First-principles data

formula & case & method & remark & min E_seg vs. substitutional solute in bulk Cu (E_seg < 0: segregation favored) [eV] \\
\hline
Al at the Σ11 (113)[1-10] symmetric tilt grain boundary in fcc Cu & one solute atom per 0.85 nm² & r2SCAN meta-GGA & this method missed its lab check & -0.10 \\